Compound  System  Theory  Remark  Result
amorphous Ga-Zn oxide (Ga:Zn = 1:1)  H atom (neighbours Zn at 1.66 Å (which has 3 O), Zn at 1.68 Å (3 O); nearest O at 2.45 and 2.49 Å) at an O vacancy holding one H (charge 0; as H on metal; the missing O was bonded to 1 Ga and 3 Zn; nearest metals Zn at 2.0 Å, Zn at 2.0 Å, Ga at 2.0 Å, Zn at 2.1 Å and Zn at 3.6 Å)  r²SCAN  a learned potential made the glass; this form is never the stable one in HSE06  s-channel spin population in the atom's projector augmented-wave sphere 0.001 electrons
amorphous In-Ga-Zn oxide (In:Ga:Zn = 4:2:3)  In atom (neighbours O at 2.06, 2.16, 2.20, 2.22 and 2.34 Å; nearest metal Ga at 2.97 Å; 2.31 Å from the defect) at an O vacancy (charge +1; the missing O was bonded to 2 In and 2 Zn; nearest metals In at 1.9 Å, Zn at 2.2 Å, In at 2.3 Å, Zn at 2.6 Å and In at 3.4 Å)  HSE06 on r²SCAN geometries  a learned potential made the glass; this form is never the stable one in HSE06  s-channel spin population in the atom's projector augmented-wave sphere 0.043 electrons; spin-up minus spin-down p occupancy of the atom's PAW sphere 0.038 electrons; d contribution to the atomic spin moment inside the PAW sphere 0.009 electrons
a-InGaZnO (In:Ga:Zn = 1:1:2)  Zn atom (neighbours O at 1.94, 1.97, 2.00, 2.23 and 2.45 Å; nearest metal Zn at 2.82 Å; 5.32 Å from the defect) at an O vacancy holding one H (charge 0; as H on metal; the missing O was bonded to 1 In, 1 Ga and 2 Zn; nearest metals Ga at 1.8 Å, Zn at 2.3 Å, In at 2.5 Å, Zn at 2.5 Å and Ga at 3.4 Å)  LAK on r²SCAN geometries  a learned potential made the glass; this form is never the stable one in HSE06  s-channel spin population in the atom's projector augmented-wave sphere 0.002 electrons; spin-up minus spin-down p occupancy of the atom's PAW sphere 0.003 electrons; d contribution to the atomic spin moment inside the PAW sphere 0.003 electrons
InGaZnO₄ in the amorphous state  O atom (neighbours Ga at 1.87 Å (which has 4 O), In at 2.12 Å (4 O), In at 2.13 Å (5 O); 2.5 Å from the defect) at an O vacancy (charge +1; the missing O was bonded to 3 In and 1 Zn; nearest metals In at 1.8 Å, Zn at 1.9 Å, In at 2.5 Å, In at 2.6 Å and Ga at 3.5 Å)  r²SCAN  a learned potential made the glass; this form is never the stable one in HSE06  s-channel spin population in the atom's projector augmented-wave sphere 0.006 electrons; spin-up minus spin-down p occupancy of the atom's PAW sphere 0.066 electrons